{"formula": "MoCr8", "sg": "I4/mmm, #139", "xc": "PET-OMat-S (machine-learned potential)", "incompressibility [GPa]": 207}
{"formula": "Ta4Mo3", "sg": "I4/mmm", "xc": "DFT (r2SCAN)", "mean atomic volume [Å³/atom]": 16.9}